Task: estimate the transition-state theory on rev-vdW-DF2 on r2SCAN+rVV10 geometries result for one Xe atom in SiO$_{2}$ (amorphous, densified) (remark: not checked against measurements; the glass is a bond-switching model; uncertain by an order of magnitude or more; a real film may be far more permeable).
Answer: log10 of the permeability in mol/(m s Pa) (dilute gas, 25 °C, median over 5 cells) -89.3, log10 of the permeability in mol/(m s Pa) (dilute gas, 200 °C, median over 5 cells) -61.7, log10 of the permeability in mol/(m s Pa) (dilute gas, 400 °C, median over 5 cells) -47.8 and log10 of the permeability in mol/(m s Pa) (dilute gas, 900 °C, median over 5 cells) -33.7